Simulation summary

[HSE06] Pt4MoW, thin film exposing the (110) face, ≈8 Å thick, Mo → V substitution at the outermost Mo sites: WF = 4.97 eV